DFT results

Hf7Eu2N11 (C2/m) by r2SCAN meta-GGA (remark: the magnetic order is undecided) => magnetic moment 0.64 μ_B/atom
Li4Sr4Sb3As (P63/mmc) by r2SCAN meta-GGA => bulk modulus K 37 GPa